compound & symmetry & method & remark & result \\
\hline
Ag2HgGeTe4 & I-4 & r2SCAN with spin–orbit coupling & The undoped crystal's own electrons and holes change the coefficient by 10 μV/K or more up to 10¹⁹ per cm³ at 300 K, up to 10¹⁹ at 600 K and up to 10²⁰ at 900 K, and the second set's often at heavier doping and lower temperature too. Those values, of which some even have their sign reversed, hang on the gap, and on giving electrons and holes the same relaxation time. r2SCAN usually makes a gap too narrow. HSE06 gives these bands a gap of 0.33 eV & intrinsic Seebeck coefficient at 300 K with DOS scattering -42 μV/K; intrinsic Seebeck coefficient at 600 K with DOS scattering -29 μV/K; intrinsic Seebeck coefficient at 900 K with DOS scattering -25 μV/K \\
YbPo & Fm-3m & r2SCAN with spin–orbit coupling & The undoped crystal's own electrons and holes change the coefficient by 10 μV/K or more up to 10²¹ per cm³ at 300 K, up to 10²¹ at 600 K and up to 10²¹ at 900 K, and the second set's often at heavier doping and lower temperature too. Those values, of which some even have their sign reversed, hang on the overlap, and on giving electrons and holes the same relaxation time. r2SCAN can close a real gap. HSE06 gives these bands a gap of 0.45 eV; The holes are so heavy that they may hop rather than move in bands, which the calculation assumes & intrinsic Seebeck coefficient at 300 K with DOS scattering -115 μV/K; intrinsic Seebeck coefficient at 600 K with DOS scattering -76 μV/K; intrinsic Seebeck coefficient at 900 K with DOS scattering -64 μV/K \\
filled skutterudite CeFe4P12 & Im-3 & r2SCAN with spin–orbit coupling & The undoped crystal's own electrons and holes change the coefficient by 10 μV/K or more up to 10¹⁹ per cm³ at 600 K and up to 10²⁰ at 900 K, and the second set's often at heavier doping and lower temperature too. Those values hang on the gap, and on giving electrons and holes the same relaxation time. r2SCAN usually makes a gap too narrow & intrinsic Seebeck coefficient at 300 K with DOS scattering 739 μV/K; intrinsic Seebeck coefficient at 600 K with DOS scattering 361 μV/K; intrinsic Seebeck coefficient at 900 K with DOS scattering 248 μV/K \\
K2CdPb & Cmcm & r2SCAN with spin–orbit coupling & The undoped crystal's own electrons and holes change the coefficient by 10 μV/K or more up to 10¹⁸ per cm³ at 300 K, up to 10²⁰ at 600 K and up to 10²⁰ at 900 K, and the second set's often at heavier doping and lower temperature too. Those values, of which some even have their sign reversed, hang on the gap, and on giving electrons and holes the same relaxation time. r2SCAN usually makes a gap too narrow. HSE06 gives these bands a gap of 0.36 eV & intrinsic Seebeck coefficient at 300 K with DOS scattering -376 μV/K; intrinsic Seebeck coefficient at 600 K with DOS scattering -231 μV/K; intrinsic Seebeck coefficient at 900 K with DOS scattering -192 μV/K \\
Ca4Te2SeS & P2/m & HSE06 with spin–orbit coupling & - & intrinsic Seebeck coefficient at 900 K with DOS scattering 216 μV/K \\
HfTiS6 & Pm & HSE06 with spin–orbit coupling & - & intrinsic Seebeck coefficient at 900 K with DOS scattering -153 μV/K \\
CaRh2B2 & Fddd & r2SCAN with spin–orbit coupling & The undoped crystal's own electrons and holes change the coefficient by 10 μV/K or more up to 10²¹ per cm³ at 300 K, up to 10²¹ at 600 K and up to 10²¹ at 900 K, and the second set's often at heavier doping and lower temperature too. Those values hang on the overlap, and on giving electrons and holes the same relaxation time. r2SCAN can close a real gap. HSE06 gives these bands no gap & intrinsic Seebeck coefficient at 300 K with DOS scattering 5 μV/K; intrinsic Seebeck coefficient at 600 K with DOS scattering 12 μV/K; intrinsic Seebeck coefficient at 900 K with DOS scattering 20 μV/K \\
Cu4CdZnSn2S8 & P-42m & r2SCAN with spin–orbit coupling & The undoped crystal's own electrons and holes change the coefficient by 10 μV/K or more up to 10¹⁹ per cm³ at 600 K and up to 10²⁰ at 900 K, and the second set's often at heavier doping and lower temperature too. Those values, of which some even have their sign reversed, hang on the gap, and on giving electrons and holes the same relaxation time. r2SCAN usually makes a gap too narrow. HSE06 gives these bands a gap of 1.13 eV & intrinsic Seebeck coefficient at 300 K with DOS scattering -465 μV/K; intrinsic Seebeck coefficient at 600 K with DOS scattering -213 μV/K; intrinsic Seebeck coefficient at 900 K with DOS scattering -138 μV/K \\
AgCuHgSnS4 & I-4 & HSE06 with spin–orbit coupling & - & intrinsic Seebeck coefficient at 600 K with DOS scattering -582 μV/K; intrinsic Seebeck coefficient at 900 K with DOS scattering -374 μV/K \\
Ge4Te3S & P2/c & r2SCAN with spin–orbit coupling & The undoped crystal's own electrons and holes change the coefficient by 10 μV/K or more up to 10¹⁸ per cm³ at 600 K and up to 10¹⁹ at 900 K, and the second set's often at heavier doping and lower temperature too. Those values hang on the gap, and on giving electrons and holes the same relaxation time. r2SCAN usually makes a gap too narrow. HSE06 gives these bands a gap of 0.65 eV & intrinsic Seebeck coefficient at 300 K with DOS scattering 535 μV/K; intrinsic Seebeck coefficient at 600 K with DOS scattering 290 μV/K; intrinsic Seebeck coefficient at 900 K with DOS scattering 191 μV/K \\
HoRh3C & Pm-3m & HSE06 & - & intrinsic Seebeck coefficient at 300 K with DOS scattering 11 μV/K; intrinsic Seebeck coefficient at 600 K with DOS scattering 33 μV/K; intrinsic Seebeck coefficient at 900 K with DOS scattering 42 μV/K \\
Ag4HgGe2S7 & Cc & HSE06 with spin–orbit coupling & - & intrinsic Seebeck coefficient at 900 K with DOS scattering -875 μV/K \\
AlTi4N3 & P63/mmc & r2SCAN with spin–orbit coupling & The undoped crystal's own electrons and holes change the coefficient by 10 μV/K or more up to 10²¹ per cm³ at 300 K, up to 10²¹ at 600 K and up to 10²¹ at 900 K, and the second set's often at heavier doping and lower temperature too. Those values, of which some even have their sign reversed, hang on the overlap, and on giving electrons and holes the same relaxation time. r2SCAN can close a real gap. HSE06 gives these bands no gap & intrinsic Seebeck coefficient at 300 K with DOS scattering -25 μV/K; intrinsic Seebeck coefficient at 600 K with DOS scattering -30 μV/K; intrinsic Seebeck coefficient at 900 K with DOS scattering -28 μV/K \\
BiSiTe3 & R-3 & HSE06 with spin–orbit coupling & - & intrinsic Seebeck coefficient at 300 K with DOS scattering -500 μV/K; intrinsic Seebeck coefficient at 600 K with DOS scattering -287 μV/K; intrinsic Seebeck coefficient at 900 K with DOS scattering -188 μV/K \\
Mg3HgTe4 & P-43m & r2SCAN with spin–orbit coupling & - & intrinsic Seebeck coefficient at 900 K with DOS scattering -754 μV/K \\
Ga3PTe3 & Cm & HSE06 with spin–orbit coupling & - & intrinsic Seebeck coefficient at 300 K with DOS scattering -613 μV/K; intrinsic Seebeck coefficient at 600 K with DOS scattering -308 μV/K; intrinsic Seebeck coefficient at 900 K with DOS scattering -207 μV/K \\
CdIn2Se4 & I-42m & r2SCAN with spin–orbit coupling & - & intrinsic Seebeck coefficient at 600 K with DOS scattering -954 μV/K; intrinsic Seebeck coefficient at 900 K with DOS scattering -636 μV/K \\
Pt5AlP & P4/mmm & HSE06 with spin–orbit coupling & - & intrinsic Seebeck coefficient at 300 K with DOS scattering 5 μV/K; intrinsic Seebeck coefficient at 600 K with DOS scattering 6 μV/K; intrinsic Seebeck coefficient at 900 K with DOS scattering 8 μV/K \\
CaBiO3 & R3 & HSE06 with spin–orbit coupling & - & intrinsic Seebeck coefficient at 900 K with DOS scattering -803 μV/K \\
Mg5Pd10Si16 & F-43m & r2SCAN with spin–orbit coupling & The undoped crystal's own electrons and holes change the coefficient by 10 μV/K or more up to 10²¹ per cm³ at 300 K, up to 10²¹ at 600 K and up to 10²¹ at 900 K, and the second set's often at heavier doping and lower temperature too. Those values, of which some even have their sign reversed, hang on the overlap, and on giving electrons and holes the same relaxation time. HSE06 gives these bands no gap & intrinsic Seebeck coefficient at 300 K with DOS scattering -4 μV/K; intrinsic Seebeck coefficient at 600 K with DOS scattering -15 μV/K; intrinsic Seebeck coefficient at 900 K with DOS scattering 9 μV/K \\
Ba2Sr2P2O & I4/mmm & r2SCAN with spin–orbit coupling & The undoped crystal's own electrons and holes change the coefficient by 10 μV/K or more up to 10¹⁸ per cm³ at 900 K, and the second set's often at heavier doping and lower temperature too. Those values hang on the gap, and on giving electrons and holes the same relaxation time. r2SCAN usually makes a gap too narrow. HSE06 gives these bands a gap of 1.19 eV & intrinsic Seebeck coefficient at 600 K with DOS scattering -553 μV/K; intrinsic Seebeck coefficient at 900 K with DOS scattering -440 μV/K \\
Bi2Ge2Se5 & P-3m1 & HSE06 with spin–orbit coupling & - & intrinsic Seebeck coefficient at 300 K with DOS scattering -332 μV/K; intrinsic Seebeck coefficient at 600 K with DOS scattering -235 μV/K; intrinsic Seebeck coefficient at 900 K with DOS scattering -176 μV/K \\
SrBiO3 & P21/c & HSE06 with spin–orbit coupling & - & intrinsic Seebeck coefficient at 600 K with DOS scattering -845 μV/K; intrinsic Seebeck coefficient at 900 K with DOS scattering -556 μV/K \\
CsPt2Se3 & R-3m & HSE06 with spin–orbit coupling & - & intrinsic Seebeck coefficient at 900 K with DOS scattering -876 μV/K \\
Bi4SnS7 & P-3m1 & r2SCAN with spin–orbit coupling & The undoped crystal's own electrons and holes change the coefficient by 10 μV/K or more up to 10¹⁸ per cm³ at 300 K, up to 10²⁰ at 600 K and up to 10²⁰ at 900 K, and the second set's often at heavier doping and lower temperature too. Those values, of which some even have their sign reversed, hang on the gap, and on giving electrons and holes the same relaxation time. r2SCAN usually makes a gap too narrow. HSE06 gives these bands a gap of 0.50 eV & intrinsic Seebeck coefficient at 300 K with DOS scattering -431 μV/K; intrinsic Seebeck coefficient at 600 K with DOS scattering -212 μV/K; intrinsic Seebeck coefficient at 900 K with DOS scattering -137 μV/K \\
Ag3AsO4 & R3c & HSE06 with spin–orbit coupling & - & intrinsic Seebeck coefficient at 900 K with DOS scattering -760 μV/K \\
BaBiSe2F & P4/nmm & r2SCAN with spin–orbit coupling & The undoped crystal's own electrons and holes change the coefficient by 10 μV/K or more up to 10¹⁹ per cm³ at 600 K and up to 10²⁰ at 900 K, and the second set's often at heavier doping and lower temperature too. Those values, of which some even have their sign reversed, hang on the gap, and on giving electrons and holes the same relaxation time. r2SCAN usually makes a gap too narrow. HSE06 gives these bands a gap of 0.54 eV & intrinsic Seebeck coefficient at 300 K with DOS scattering -639 μV/K; intrinsic Seebeck coefficient at 600 K with DOS scattering -388 μV/K; intrinsic Seebeck coefficient at 900 K with DOS scattering -272 μV/K \\
hexagonal DyH3 & - & HSE06 & - & intrinsic Seebeck coefficient at 300 K with DOS scattering 126 μV/K; intrinsic Seebeck coefficient at 600 K with DOS scattering 82 μV/K; intrinsic Seebeck coefficient at 900 K with DOS scattering 65 μV/K \\
Cd3ZnTe4 & P-43m & HSE06 with spin–orbit coupling & - & intrinsic Seebeck coefficient at 900 K with DOS scattering -782 μV/K \\
β-CuI & P63mc & r2SCAN with spin–orbit coupling & - & intrinsic Seebeck coefficient at 900 K with DOS scattering -919 μV/K \\
WO3 & Pbcm & r2SCAN with spin–orbit coupling & - & intrinsic Seebeck coefficient at 900 K with DOS scattering -883 μV/K \\
WMoSe4 & P-3m1 & r2SCAN with spin–orbit coupling & The undoped crystal's own electrons and holes change the coefficient by 10 μV/K or more up to 10¹⁸ per cm³ at 900 K, and the second set's often at heavier doping and lower temperature too. Those values hang on the gap, and on giving electrons and holes the same relaxation time. r2SCAN usually makes a gap too narrow. HSE06 gives these bands a gap of 1.31 eV & intrinsic Seebeck coefficient at 600 K with DOS scattering 478 μV/K; intrinsic Seebeck coefficient at 900 K with DOS scattering 363 μV/K \\